Simulation summary

C in Fd-3m, Mg on C's site, charge +1, spin 3/2, about Td symmetry, nucleus: C with 4 C at 1.49 to 1.55 Å, 1.49 Å from the atom with the most spin, mean of 12 alike
functional: HSE06
isotropic ¹³C hyperfine coupling constant: -5.47 MHz
¹³C anisotropic hyperfine parameter b (A∥ = a + 2b): 0.95 MHz
local spin population from Voronoi analysis: 0.009 electrons
N_s↑ − N_s↓ in the atom's PAW sphere: -0.002 electrons

Si2N2O in Cmc21, No. 36, carbon–carbon complex (CN–CN), charge +1, spin 1/2, about C1 symmetry, nucleus: C with 3 Si at 1.82 to 1.87 Å, part of the defect and with the most spin
functional: HSE06
remark: this charge is never the stable one
isotropic ¹³C hyperfine coupling constant: 48.1 MHz
¹³C anisotropic hyperfine parameter b (A∥ = a + 2b): 59.9 MHz
local spin population from Voronoi analysis: 0.642 electrons
N_s↑ − N_s↓ in the atom's PAW sphere: 0.017 electrons
p-projected spin magnetization within the atom's PAW sphere: 0.297 electrons

4H-SiC, nickel dopant on a silicon site (NiSi), 4H polytype, charge -1, spin 3/2, on the hexagonal site of Si, about C3v symmetry, nucleus: C with 4 Si at 1.88 to 1.90 Å, 4.77 Å from the atom with the most spin, mean of 3 alike
functional: r2SCAN on HSE06 geometries
remark: in a test radical the isotropic part was over 25% off the all-electron value
isotropic ¹³C hyperfine coupling constant: 3.00 MHz
¹³C anisotropic hyperfine parameter b (A∥ = a + 2b): 0.58 MHz

AlN, carbon dopant on an aluminum site (CAl), charge +2, spin 1/2, about Cs symmetry, nucleus: C with 3 N at 1.41 Å, part of the defect, 2.76 Å from the atom with the most spin
functional: r2SCAN on HSE06 geometries
remark: in a test radical the isotropic part was over 25% off the all-electron value
isotropic ¹³C hyperfine coupling constant: 2.11 MHz
¹³C anisotropic hyperfine parameter b (A∥ = a + 2b): 0.29 MHz

quartz (SiO2) in P3221, No. 154, carbon–gallium complex (CO–GaSi), charge -1, spin 1, about C1 symmetry, nucleus: C with 1 Si at 1.77 Å and 1 Ga at 1.89 Å, part of the defect and with the most spin
functional: DD-PBE0 on HSE06 geometries
isotropic ¹³C hyperfine coupling constant: 111 MHz
¹³C anisotropic hyperfine parameter b (A∥ = a + 2b): -36.2 MHz
local spin population from Voronoi analysis: 1.724 electrons